orthorhombic PbH3BrClF in Pnma, pressure: 1 GPa / SOGGA11 / m_e*: 2.19 m0
Pb3SnS4 in C2/c / DFT (PBEsol) / E − E(C2/m order, 42% unlike pairs): -0.034 meV atom⁻¹
rhombohedral Nb2Ti2Ge3 in R-3m / OFR2 / DOS within ~0.2 eV of E_F: 0.386 states/eV per atom
rhombohedral NiMo2Ti in R-3m / DFT (r2SCAN) / heat of formation: 0.3 eV per atom
tetragonal Nb3Si2 in P4/mbm / DFT (r2SCAN) / unit-cell edge length a: 6.726 angstrom / lattice constant c: 3.503 angstrom / crystal density: 7.018 g cm⁻³ / mean NN distance: 2.534 angstrom / distance from silicon to the closest atom in its first coordination shell: 2.420 angstrom / maximum first-shell Si–neighbour separation r_max: 2.685 angstrom
trigonal Pb2HfPd9 in P-3m1 / PET-OMat-S (machine-learned potential) / c44: 47.30 GPa / VRH Poisson's ratio: 0.326 / longitudinal sound speed in the polycrystalline material: 4.005 km s⁻¹ / transverse elastic wave velocity in the polycrystal: 2.033 km s⁻¹ / Debye temperature from elastic constants: 264.0 K
GdCdAsO in P4/nmm / DFT (r2SCAN) / net magnetization: 1.8 μB per atom
hexagonal ZnRbAs in P63/mmc / r²SCANh / calculated energy gap: 1.1 eV
monoclinic Ru2CuIr2Co2 in Pm / DFT (r2SCAN) / net magnetization: 0.7 μB per atom
Ti6CrSb2 in Amm2 / DFT (r2SCAN) / DOS within ~0.2 eV of E_F: 1.003 states/eV per atom
triclinic GaSbO4 in P1 / SOGGA (remark: doubtful: it includes the strain energy of another functional's geometry) / heat of formation: -1.5 eV per atom
rhombohedral In2CoGeO6 in R3 / hybrid DFT (HSE06) / calculated energy gap: 2.5 eV